PET-OMat-S (machine-learned potential) gives neutral antisite Sb on the Mg sublattice (Sb_Mg) in MgSb2O6 (magnesium antimonate) (P4_2/mnm) (36 atoms per supercell, pure elements as reference) a formation energy of 5.58 eV.
PET-OMat-S (machine-learned potential) predicts that neutral antisite C on the N sublattice (C_N) in Ta4CN (P-3m1) (24 atoms per supercell, pure elements as reference) has a formation energy of 0.42 eV.
r²SCAN+SOC predicts that neutral antisite Ge on the Si sublattice (Ge_Si) (next to 4 Ge, 3 Nb, 1 Si and 2 W) in NbWGeSi3 (Pm) (24 atoms per supercell, pure elements as reference) (remark: doubtful: it includes the strain energy of another functional's geometry) has a formation energy of 0.52 eV.
r²SCAN+D3(BJ) gives a neutral C interstitial (C_i) in Ta2BP (R-3m) (28 atoms per supercell, pure elements as reference) (remark: doubtful: it includes the strain energy of another functional's geometry) a formation energy of 2.81 eV.
MACE-MPA-0 (machine-learned potential) gives a neutral O vacancy in TiO2 (Fd-3m) (24-atom cell, O-rich) a formation energy of 5.81 eV.
DFT (PBE) predicts that a neutral B interstitial (B_i) in Hf2TiCN2 (Imm2) (30 atoms per supercell, pure elements as reference) has a formation energy of 3.78 eV.
DFT (LDA) gives a neutral Ga vacancy (V_Ga) in GaAlP2 (R3m) (28 atoms per supercell, pure elements as reference) (remark: doubtful: it includes the strain energy of another functional's geometry) a formation energy of 4.86 eV.
DFT (PBEsol) predicts that a neutral Si vacancy (V_Si) (5-fold site) in BaPtSi3 (I4mm) (25 atoms per supercell, pure elements as reference) has a formation energy of 1.57 eV.
MACE-MPA-0 (machine-learned potential) gives a neutral In vacancy (site 1 of 2) in In2GaAlO6 (R3) (40-atom cell, from the pure elements) a formation energy of 7.01 eV.
rSCAN gives a neutral As vacancy (V_As) (site 2 of 4) in Ga5AlAs4Sb2 (P1) (24 atoms per supercell, pure elements as reference) (remark: doubtful: it includes the strain energy of another functional's geometry) a formation energy of 2.88 eV.
r²SCAN+rVV10 gives a neutral Si vacancy in β-Si3N4 (P63/m) (42-atom cell, N-rich) a formation energy of 9.14 eV.
DFT (PBEsol) predicts that a neutral In vacancy (V_In) (site 1 of 3) in In3Al2P3As2 (Cm) (30 atoms per supercell, pure elements as reference) (remark: doubtful) has a formation energy of 3.64 eV.